First-principles data

Within DFT-PBEsol, a freestanding sheet of PtO$_2$ (biaxial strain ε$_∥$ = +0.8%) is found to have a lowest optical phonon at the zone centre (negative if imaginary) of 490.2 cm⁻¹.

Within DFT-PBEsol, AlInN$_2$ in I4$_1$/amd is found to have a theoretical band gap of 1.42 eV. In experiments on Al0.5In0.5N (alloy, wurtzite, P63mc), the optical gap is 2.56 eV (film, sputtered on sapphire, degenerate n-type 10^20-10^21 cm-3, Burstein-Moss shifted).

Ag2AsO3F in C2/c (-4.5% uniaxial strain along [100], other dimensions held) was studied in DFT-PBEsol, where its energy relative to the unstrained cell equals 7.969 meV/atom and its uniaxial stress, positive in tension equals -4.158 GPa.

Lu2GaScO6 in P-6m2 was studied in DFT-PBEsol, where its theoretical smallest direct gap equals 2.881 eV.